Calculated properties

CaCdSn in P31m, neutral Cd vacancy, 27-atom cell by DFT-PBE (remark: doubtful) -> density of electronic states g(E) within roughly 0.4 eV on either side of the Fermi level 0.249 states/eV per atom